Computed values

amorphous InGaZnO4 of low density (4.75 g/cm³), Ga atom (bonded to 4 O at 1.79 to 1.86 Å), defect-free, quenched sample 7 by r²SCAN with semicore states (remark: such values missed their lab check; a learned potential made the glass) -> ⁷¹Ga quadrupole coupling constant (C_Q) -9.4 MHz